1. ordered Ga₀.₂Al₀.₈P (Imm2, No. 44): DFT (r2SCAN) mean Bader charge (Ga) 0.92 e, mean Bader charge (Al) 2.19 e, mean Bader charge (P) -1.93 e
2. Bi₂Sc₂Sr₂As (I4/mmm, No. 139): r2SCAN+rVV10 mean Bader charge (Sr) 1.38 e, mean Bader charge (Sc) 1.51 e, mean Bader charge (Bi) -1.88 e, mean Bader charge (As) -2.02 e
3. ZnIr₂Y₂ (C2/c, No. 15): DFT (r2SCAN) mean Bader charge (Y) 1.68 e, mean Bader charge (Ir) -1.67 e, mean Bader charge (Zn) -0.03 e
4. Cs3La2CeS6 (C2/m): r2SCAN+rVV10 mean Bader charge (Cs) 0.79 e, mean Bader charge (La) 1.93 e, mean Bader charge (Ce) 1.89 e, mean Bader charge (S) -1.35 e
5. GdTlSe₄ (P4/nbm, No. 125): r2SCAN+rVV10 mean Bader charge (Tl) 0.59 e, mean Bader charge (Gd) 1.81 e, mean Bader charge (Se) -0.60 e
6. Pt₃Fe₅ (Cmmm, No. 65): DFT (r2SCAN) mean Bader charge (Fe) 0.59 e, mean Bader charge (Pt) -0.98 e
7. Sn₃Rh₆SrSb (P6̄m2, No. 187): DFT (r2SCAN) mean Bader charge (Sr) 1.38 e, mean Bader charge (Rh) -0.55 e, mean Bader charge (Sn) 0.41 e, mean Bader charge (Sb) 0.66 e
8. Zn₈La₂Ca (Immm, No. 71): DFT (r2SCAN) mean Bader charge (Ca) 1.39 e, mean Bader charge (La) 1.34 e, mean Bader charge (Zn) -0.51 e
9. Cu₄LaAsP₂ (P4/nmm, No. 129): DFT (r2SCAN) mean Bader charge (La) 1.56 e, mean Bader charge (Cu) 0.19 e, mean Bader charge (As) -0.71 e, mean Bader charge (P) -0.80 e
10. Na₂YbC₂O₆F (C2/c, No. 15): DFT (r2SCAN) mean Bader charge (Na) 0.90 e, mean Bader charge (Yb) 2.24 e, mean Bader charge (C) 2.35 e, mean Bader charge (O) -1.32 e, mean Bader charge (F) -0.81 e
11. HgBiCsCl₆ (P312, No. 149): r2SCAN+rVV10 mean Bader charge (Cs) 0.90 e, mean Bader charge (Bi) 1.76 e, mean Bader charge (Hg) 0.97 e, mean Bader charge (Cl) -0.61 e
12. CuLaGe (P6̄m2, No. 187): DFT (r2SCAN) mean Bader charge (La) 1.54 e, mean Bader charge (Cu) -0.46 e, mean Bader charge (Ge) -1.08 e
13. Pt₂Yb₂Li (Immm, No. 71): DFT (r2SCAN) mean Bader charge (Li) 0.85 e, mean Bader charge (Yb) 1.35 e, mean Bader charge (Pt) -1.78 e
14. Zn₂NiAc (Cmcm, No. 63): DFT (r2SCAN) mean Bader charge (Ac) 1.43 e, mean Bader charge (Ni) -0.74 e, mean Bader charge (Zn) -0.35 e
15. TiF3 (C2/c): r2SCAN+U mean Bader charge (Ti) 2.25 e, mean Bader charge (F) -0.75 e
16. AgIrCa₂ (P4/mmm, No. 123): DFT (r2SCAN) mean Bader charge (Ca) 1.30 e, mean Bader charge (Ir) -1.69 e, mean Bader charge (Ag) -0.91 e
17. Ta5Nb2Pt (C2/m): DFT (r2SCAN) mean Bader charge (Ta) 0.17 e, mean Bader charge (Nb) 0.32 e, mean Bader charge (Pt) -1.49 e
18. Zn₆Au₃Ag₂ (Cmmm, No. 65): DFT (r2SCAN) mean Bader charge (Ag) -0.21 e, mean Bader charge (Au) -0.58 e, mean Bader charge (Zn) 0.36 e
19. C20H22Cl2CuN2O2 (P-1): r2SCAN+rVV10 mean Bader charge (N) -1.25 e, mean Bader charge (H) 0.04 e, mean Bader charge (Cu) 1.14 e, mean Bader charge (C) 0.17 e, mean Bader charge (O) -1.21 e, mean Bader charge (Cl) -0.29 e
20. ordered Cs₀.₅Rb₀.₅CuSe (P2₁/m, No. 11): r2SCAN+rVV10 mean Bader charge (Cs) 0.78 e, mean Bader charge (Rb) 0.80 e, mean Bader charge (Cu) 0.16 e, mean Bader charge (Se) -0.95 e
21. SnAgLiBr₄ (Imma, No. 74): r2SCAN+rVV10 mean Bader charge (Li) 0.90 e, mean Bader charge (Ag) 0.53 e, mean Bader charge (Sn) 1.20 e, mean Bader charge (Br) -0.66 e
22. perovskite ScHoO₃: DFT (r2SCAN) mean Bader charge (Ho) 2.17 e, mean Bader charge (Sc) 2.08 e, mean Bader charge (O) -1.42 e
23. InNaRb₂O₃ (Cmme, No. 67): DFT (r2SCAN) mean Bader charge (Rb) 0.81 e, mean Bader charge (Na) 0.86 e, mean Bader charge (In) 1.72 e, mean Bader charge (O) -1.40 e
24. Na2MnSe3 (C2/m): DFT (r2SCAN) mean Bader charge (Na) 0.85 e, mean Bader charge (Mn) 1.20 e, mean Bader charge (Se) -0.96 e